Calculated properties

C$_{5}$FeS$_{5}$ (C2/c), 6 GPa | rVV10 | volume: 17 Å³ per atom